DFT results

Calculations on substitutional Zn on the W site in amorphous W4N (unweighted average over sites) with PBEsol on r²SCAN geometries (remark: not checked against measurements; a learned potential made the glass; only 2 sites gave a value; sites were chosen for an easy hop of the host's atom) yield a vacancy binding energy, Eb, with a neighbouring W vacancy (positive if attractive) of 0.08 eV, a ΔE‡ for the hop into a neighboring W vacancy of 0.31 eV and a vacancy-mechanism activation energy referenced to W self-diffusion, ΔEm − Eb with Eb positive for attraction of -0.60 eV.

With PBEsol on r²SCAN geometries, we obtain for substitutional Ga on the W site in amorphous WSi2 (unweighted average over sites) (remark: not checked against measurements; a learned potential made the glass; some hops differ from the host atom's; only 2 sites gave a value; sites were chosen for an easy hop of the host's atom) a vacancy binding energy, Eb, with a neighbouring W vacancy (positive if attractive) of 0.15 eV and a vacancy-mechanism activation energy referenced to W self-diffusion, ΔEm − Eb with Eb positive for attraction of -1.52 eV.

With DFT-r2SCAN, we obtain for substitutional Ti on the W site in amorphous W39Si23N38 (unweighted average over sites) (remark: not checked against measurements; a learned potential made the glass; sites were chosen for an easy hop of the host's atom) a vacancy binding energy, Eb, with a neighbouring W vacancy (positive if attractive) of -0.24 eV, a ΔE‡ for the hop into a neighboring W vacancy of 0.90 eV and a vacancy-mechanism activation energy referenced to W self-diffusion, ΔEm − Eb with Eb positive for attraction of -0.33 eV.

Calculations on substitutional Hf on the W site in amorphous W39Si23N38 (unweighted average over sites) with DFT-r2SCAN (remark: not checked against measurements; a learned potential made the glass; sites were chosen for an easy hop of the host's atom) yield a vacancy binding energy, Eb, with a neighbouring W vacancy (positive if attractive) of 0.00 eV, a ΔE‡ for the hop into a neighboring W vacancy of 1.04 eV and a vacancy-mechanism activation energy referenced to W self-diffusion, ΔEm − Eb with Eb positive for attraction of -0.37 eV.

Calculations on substitutional Ga on the W site in amorphous Ru46W28N26 (unweighted average over sites) with RPBE on r²SCAN geometries (remark: not checked against measurements; a learned potential made the glass; only 1 site gave a value; sites were chosen for an easy hop of the host's atom) yield a vacancy binding energy, Eb, with a neighbouring W vacancy (positive if attractive) of -0.62 eV and a vacancy-mechanism activation energy referenced to W self-diffusion, ΔEm − Eb with Eb positive for attraction of -0.17 eV.